Q: What does PBEsol give for SmO2 in C2/m, no. 12?
A: The magnetic moment per atom is 1.7 Bohr magnetons per atom.

Task: estimate the BEEF-vdW result for Ru4IrCo in P3m1, no. 156 (-1.6% uniaxial strain along [11-20]).
Answer: magnetic moment per atom 0.2 Bohr magnetons per atom

Task: estimate the optB86b-vdW result for Co7Sn in Fm-3m.
Answer: magnetic moment per atom 1.2 Bohr magnetons per atom

Task: estimate the HISS result for ScBi3V2O9 in C2/m, no. 12.
Answer: magnetic moment per atom 0.1 Bohr magnetons per atom